crystal  system  functional  remark  result
Mo(C6H6)2 adsorbed on non-crystalline SiO2 after drying, with strained, exposed Si atoms and 1.4 free OH per square nanometre  molecular adsorption, coverage 0.69 nm⁻²  rev-vdW-DF2//r2SCAN+rVV10  the same calculation in r2SCAN+rVV10 missed its lab check; one small patch, and a learned potential made the glass; the surface is metastable, as it has a lower form  adsorption energy, negative when adsorption is favourable -0.92 eV
adsorbed BH2N(C(CH3)(NCH3))(CH3) on the (10-15) surface of ruthenium  -  RPBE//rev-vdW-DF2  the same calculation in rev-vdW-DF2 missed its lab check  surface binding energy of the adsorbate, Eb (negative if bound) -1.53 eV; formation energy referenced to gas-phase BH3, NH3, CH4 and H2 2.52 eV
SiF3CH3 on Si-terminated CoSi2(111)  -  RPBE//rev-vdW-DF2  the same calculation in rev-vdW-DF2 missed its lab check  surface binding energy of the adsorbate, Eb (negative if bound) 0.11 eV; formation energy referenced to gas-phase CH4, SiH4, HF and H2 -3.26 eV
Al(N(CH3)2)2(iPr-amd) adsorbed on Al/Ni-terminated NiAl(110)  iPr-amd: N,N'-diisopropylacetamidinate  RPBE//rev-vdW-DF2  the same calculation in rev-vdW-DF2 missed its lab check  surface binding energy of the adsorbate, Eb (negative if bound) 0.40 eV; formation energy taking Al(s), CH4(g), NH3(g) and H2(g) as the reference states 12.12 eV
SiI3CH2CHCH2 adsorbed on Si-terminated MnP-type RhSi(011) (axes b < a < c)  -  r2SCAN+rVV10//rev-vdW-DF2  the same calculation in rev-vdW-DF2 missed its lab check  surface binding energy of the adsorbate, Eb (negative if bound) -1.65 eV; formation energy referenced to gas-phase CH4, SiH4, HI and H2 -0.57 eV
H2O adsorbed on β-Si3N4(0001) with 6.0 Si-H and 6.0 NH per nm²  coverage 0.67 per nm², intact  rev-vdW-DF2//r2SCAN+rVV10  not checked against measurements  adsorption energy, negative when adsorption is favourable -0.36 eV
Hf(NMe2)4 adsorbed on a free monolayer of WS2  molecular adsorption, coverage 0.72 nm⁻²  RPBE-D3//r2SCAN+rVV10  not checked against measurements  adsorption energy, negative when adsorption is favourable -0.86 eV
SiBrCl3 surface species on C54-TiSi2(131) with Si and Ti in the outermost layer (axis lengths a < b < c)  -  RPBE//rev-vdW-DF2  the same calculation in rev-vdW-DF2 missed its lab check  surface binding energy of the adsorbate, Eb (negative if bound) 0.13 eV; formation energy referenced to gas-phase HCl, SiH4, HBr and H2 -2.58 eV
EtCpH adsorbed on the Rh(111) surface  EtCpH: 1-ethylcyclopentadiene  RPBE//rev-vdW-DF2  the same calculation in rev-vdW-DF2 missed its lab check  surface binding energy of the adsorbate, Eb (negative if bound) -0.50 eV; formation energy (reference species: CH4(g), H2(g)) 7.44 eV
SiMe3(NEt2) adsorbed on hydroxylated α-Al2O3(0001), with 15.3 bridging OH per nm²  molecular adsorption, coverage 0.73 nm⁻²  HSE06-D3//r2SCAN+rVV10  not checked against measurements  adsorption energy, negative when adsorption is favourable -0.89 eV
CH3COOH(ads) on clean Pd(111)  molecular adsorption, coverage 0.95 nm⁻²  r2SCAN+rVV10  this method missed its lab check  adsorption energy, negative when adsorption is favourable -0.88 eV
clean p(2×2) Si(100) with tilted (buckled) surface dimers and adsorbed WCl6  molecular adsorption, coverage 0.85 nm⁻²  ωB97M-V//r2SCAN+rVV10  the same calculation in r2SCAN+rVV10 missed its lab check; partly dissociated, with a bond stretched by over 18%; at best metastable, as a reacted form is lower in r2SCAN+rVV10  adsorption energy, negative when adsorption is favourable -4.62 eV
HfI4(ads) on TiN(111) with oxygen termination (1 ML, next nitrogen sites) and an H:O ratio of 1:3 in the terminating layer, H being bound to O  molecular adsorption, coverage 1.08 nm⁻²  r2SCAN+rVV10  not checked against measurements; an idealized termination  adsorption energy, negative when adsorption is favourable -1.44 eV
SiH3Cl adsorbed on Mo/Si-terminated tetragonal MoSi2(110)  -  optB88-vdW//rev-vdW-DF2  the same calculation in rev-vdW-DF2 missed its lab check  surface binding energy of the adsorbate, Eb (negative if bound) -1.52 eV; formation energy referenced to gas-phase SiH4, HCl and H2 -2.31 eV
AlEt3 adsorbed on bare monoclinic HfO2(-111)  coverage 0.76 per nm², intact  ωB97M-V//r2SCAN+rVV10  not checked against measurements; counts from the monomer, though the vapour can be largely dimers  adsorption energy, negative when adsorption is favourable -2.79 eV
MoCp(CO)2(NO) adsorbed on Mo(321) precovered with 1.8 (Cp) per nm²  1.67 nm² cell  RPBE//rev-vdW-DF2  the same calculation in rev-vdW-DF2 missed its lab check on clean surfaces; an adsorbed state may be short-lived  surface binding energy of the adsorbate, Eb (negative if bound) -2.16 eV